Formula & Symmetry & Case & Functional & Remark & Result \\
\hline
ZrNbN2 & C2/m & - & PBEsol & - & mean atomic volume 11.1 Å3/atom \\
InGa3Al3P7 & R3m & - & HSE06 & - & calculated direct band gap 2.083 eV \\
RbCdTlCl6 & P312 & - & PBEsol & - & bulk modulus 15 GPa \\
ordered GdAs0.2Sb0.8 & I4/mmm & - & MS-PBEl & - & calculated band-gap energy 0.00 eV \\
ordered Sr0.5Ca1.5Cu & P4mm & - & r2SCAN & - & crystal density 3.083 g/cm^3; average nearest-neighbour interatomic distance 3.113 Å; unit-cell parameter a 3.667 Å; unit-cell parameter c 13.41 Å; average distance from the Cu site to its 8 nearest neighbors 3.127 Å \\
CuMoO4-III & P-1 & -4.5% biaxial strain in the (010) plane, other dimensions held & r2SCAN & not the ground state; without LO-TO splitting & ω_max(Γ) 917 cm^-1 \\
Mo2IrNi & I4/mmm & - & PBEsol & - & elastic Debye temperature θ_D 435.0 K \\
CuAuAgIn & I-4m2 & - & HSE06 & - & calculated band-gap energy 0.00 eV \\